Computed values

amorphous InGaZnO4 of low density (5.53 g/cm³), O atom (bonded to 1 In, 1 Ga and 1 Zn; 3.14 Å from the defect) at an O vacancy holding one H (charge +1; as H on metal; the missing O was bonded to 2 In, 1 Ga and 1 Zn; nearest metals Ga at 1.7 Å, Zn at 2.0 Å, In at 2.6 Å, In at 2.9 Å and Ga at 3.2 Å) by LAK on r2SCAN geometries (remark: such values missed their lab check; a learned potential made the glass) -> ¹⁷O NMR quadrupolar coupling parameter C_Q 5.22 MHz